According to GGA-PBEsol, tetragonal MgAg2TiSe4 (100) (space group I-4, tetragonal) (film 11.8 angstroms in thickness) has a calculated band gap Eg of 1.27 eV.